Computed values

According to r2SCAN+rVV10, antipolar orthorhombic (Pbca) ZrO2 with Ti on 6.25% of the cation sites (clamped to the polar phase's (111) plane at -3% biaxial strain, in its own lowest orientation, one quasi-random Zr30Ti2O64 cell) (remark: not checked against measurements) has an energy relative to the polar orthorhombic Pca2_1 film of -25.5 meV per formula unit.

At the scalar-relativistic LDA level, an isolated pair of neutral Hg and Bi atoms (lowest electronic state found, head-on collision, by centre-of-mass energy) (remark: not checked against measurements; lacks spin-orbit coupling, which matters here) shows a classical turning point at 1 eV of 2.261 Å, a classical turning point at 3 eV of 2.088 Å, a classical turning point at 10 eV of 1.853 Å, a classical turning point at 30 eV of 1.609 Å and a classical turning point at 100 eV of 1.332 Å.

At the LC-ωPBE-D3(BJ)/SMD//B3LYP-D4 level, the cleavage of the Ti–O bond by H2O2 (O–O bond retained) in water for the Ti(OH)2F-OTi(OH)3 cluster model of TiO2 (1 M etchant, 3 more waters treated explicitly, bond from the metal to the incoming group forms first) (remark: this method missed its lab check; the metal has fewer neighbors than in many solids, so may react far more easily than its film; the metal may hold too few waters; ωB97M-V's barriers on metals are below measured ones; forms with a further bridge, which can be much lower, were left out) shows a Gibbs free energy barrier at 25 °C (largest rise from the reactants or any preceding minimum) of 41.7 kJ mol⁻¹ and a log10(k_Eyring/s⁻¹) per bond at 25 °C with 1 mol/L etchant of 5.5.

At the optB88-vdW//rev-vdW-DF2 level, MoOF4 on the (110) surface of molybdenum precovered with 10.7 hydrogen atoms per nm² (lateral cell area: 1.12 nm²) (remark: the same calculation in rev-vdW-DF2 missed its lab check on clean surfaces; it may split as it lands) shows an adsorption energy relative to that on the clean surface (positive = destabilized) of 0.70 eV.

At the DFT (r2SCAN) level, an O atom (bonded to 2 Ga and 1 Zn; 3.38 Å from the defect) at interstitial H (charge -1; as H on metal; nearest metals Zn at 1.7 Å, Zn at 1.9 Å, Ga at 2.4 Å, Ga at 3.2 Å and Zn at 3.3 Å) in a-GaZnO (Ga:Zn = 1:1) (remark: not checked against measurements; a learned potential made the glass; usually not the lowest form at this charge; without the cell's charged background, about 0.2 eV higher per unit of positive charge; with the core hole its sign may differ) shows an initial-state O 1s core-level binding energy shift relative to the O average in the defect-free film of 0.02 eV and an O 1s binding energy shift in the initial-state approximation, relative to the same atom without the defect of 0.01 eV.

At the DD-RSH-CAM level, Si on O's site in rutile TiO2 [P42/mnm] (remark: this charge state isn't settled) shows a nearest-neighbour distance dNN of Si (neighbour: O), charge +6 of 1.61 Å, a Si off-site displacement, q = +6 of 1.68 Å, a nearest-neighbour distance dNN of Si (neighbour: O), charge +3 of 1.67 Å and a Si off-site displacement, q = +3 of 1.63 Å.

At the ωB97M-V/SMD//B3LYP-D4 level, the aqueous cleavage of the Si-N bond of Si(NH2)2-NH in the ring Si(NH2)2NH(SiH2NH)2 (a cluster model of silicon nitride) by F⁻ (3 further explicit waters, etchant at 1 mol/L, associative path) (remark: this method missed its lab check; ωB97M-V's Si-N barriers are far below those from measured etch rates) shows a contribution of the gas-phase electronic energy to Δ‡G at T = 25 °C of -17.9 kJ mol⁻¹, a continuum solvation term of the activation Gibbs energy ΔG‡ at 25 °C of 15.9 kJ mol⁻¹, a ZPE correction to the activation free energy at 25 °C of 15.4 kJ mol⁻¹, a thermal enthalpy term ΔH‡_therm of the Gibbs energy of activation at 25 °C of -7.4 kJ mol⁻¹ and a contribution of the entropy of activation to ΔG‡ at 25 °C (−TΔS‡) of 72.5 kJ mol⁻¹.

At the transition-state theory on rev-vdW-DF2//r2SCAN+rVV10 level, bis(ethylbenzene)molybdenum adsorbed on a full inhibitor layer of acetylacetone (enol) (bound by Hacac → C5H7O2* + ½ H2; 2.7 per nm²), less one molecule per cell, on bare W(110) (1.48 nm² cell, gas at 10 Pa) (remark: not checked against measurements; with estimated vibrations) shows a log10 θ_mol,eq (fractional, non-reactive) at 250 °C of -6.3.

According to RPBE//r2SCAN+rVV10, the ligand transfer F* + BCl3 → Cl* + BFCl2, which hands Cl to a top Hf atom (originally bonded to 5 F and 3 O; already with 2 Cl in place of as many F; already 2.8 Å from its original site) on fluorinated monoclinic HfO2(-111) surface at a F coverage of 18.3 nm⁻² (A = 1.31 nm² per surface cell) (remark: not checked against measurements; the starting surface has a lower form; the surface is metastable, as it has a lower form) has an adsorption energy of the reactant in the initial state, negative when bound of 1.14 eV and a reaction energy with the surface in its lowest-energy configuration found, separated reactants to separated products of -0.23 eV.

At the harmonic transition-state theory on r2SCAN+rVV10//rev-vdW-DF2 level, Al(CH3)3Cl(ads) → Al(CH3)3(ads) + Cl(ads) on Al-terminated Al3Ta(110) (remark: the same calculation in rev-vdW-DF2 missed its lab check on barriers; only an estimate, as no saddle converged) shows a log10(kf/s⁻¹) at 200 °C of 9.2, a log10(kf/s⁻¹) at 300 °C of 10.0, a log10(kf/s⁻¹) at 400 °C of 10.5 and a base-10 logarithm of the per-site reverse rate constant in s⁻¹ at 300 °C and unit coverages of 6.4.

At the HISS level, oxygen interstitial defect in amorphous In-Ga-Zn oxide of metal composition In:Ga:Zn = 1:1:4 (at a site where it rests at charge 0 as a peroxide ion, with O bonded to Zn at 2.02 Å, Zn at 2.06 Å, In at 2.62 Å, and O bonded to Zn at 2.03 Å, Zn at 2.05 Å, Zn at 2.10 Å, Fermi level at the conduction band minimum, against ½O2) (remark: a learned potential made the glass; not checked against measurements, and a related check on crystals missed; a single hole may be bound too weakly; one site in one model) shows an energy of formation for charge state -1 of -0.04 eV.

At the B3LYP-D4/C-PCM with no outer waters level, the aqueous species Fe(C4H5O4)(OH)(H2O)4⁺ (octahedral, sextet, ligand bound by 1 carboxyl O, protonated at carboxyl O; ligand, in any protonation state: succinate) shows an O–H distance for the bond involving the most positive hydrogen atom of 0.972 Å, a zero-point vibrational energy (ZPVE) of 544.6 kJ mol⁻¹ and a CN(Fe) of 6.

At the harmonic transition-state theory on optB88-vdW//rev-vdW-DF2 level, the elementary step CO2* → CO* + O* on O-covered Ru(0001) with 5.9 preadsorbed O atoms per nm² (lateral cell area: 1.02 nm²) (remark: the same calculation in rev-vdW-DF2 missed its lab check on clean surfaces' barriers; the barrier may be too high, as the path starts above the reactants' lowest state) shows a log10(kf/s⁻¹) at 200 °C of 2.8, a log10(kf/s⁻¹) at 300 °C of 4.3, a log10(kf/s⁻¹) at 400 °C of 5.4, a base-10 logarithm of the per-site reverse rate constant in s⁻¹ at 300 °C and unit coverages of -0.9 and a log10 of the probability of reaction per impinging gas molecule at 300 °C, provided the layer does not block it of -7.1.

According to harmonic transition-state theory on rev-vdW-DF2, the reaction Ir(EtCp)(cod)* → Ir(cod)* + (EtCp)* on Ir(111) precovered with 0.6 (EtCp) per nm² (1.61 nm² cell, cod: 1,5-cyclooctadiene) (remark: this method missed its lab check on clean surfaces' barriers; a lower path, on which other bonds change too, may exist; the saddle is mainly another motion than the bond's breaking; may be too fast, as any rise to the separated fragments isn't counted) has a log10(kf/s⁻¹) at 200 °C of 0.9, a log10(kf/s⁻¹) at 300 °C of 3.0 and a log10(kf/s⁻¹) at 400 °C of 4.6.

At the ωB97X-D3(BJ) level, gaseous GaH3(py)⁺ (doublet, cation of: trihydrido(pyridine)gallium) shows a shortest Ga–H bond length (central atom to ligand) of 1.533 Å, a longest center-to-ligand Ga–H distance of 1.665 Å, a Ga–N distance of 1.972 Å, a minimum bond angle θ(H–Ga–H) of 59 deg, a widest H–Ga–H angle of 131 deg and a minimum H-Ga-N angle of 106 deg.

According to r2SCAN ΔSCF on r2SCAN+rVV10 geometries, a C atom (in C6H15O3Si; bonded to 3 H and C; one of 3 alike) of reacted Si(OEt)4 (split into C6H15O3Si (on O and Zn) and C2H5O (on Zn)) on pristine surface of amorphous InGaZnO4 (coverage = 0.86/nm2) (remark: its lab check passed, but had no case like this; one small patch, and a learned potential made the glass; other products may be lower) has a C 1s BE (vs. E_vac of the adsorbate-free surface, one-point calibration to experiment) of 290.48 eV.